Calculated properties

Compound, Symmetry, System, Method, Formation energy [eV/atom]
ordered AgAl0.5Ga0.5S2, #156, superlattice with 2/2 periodicity, PBEsol, -0.58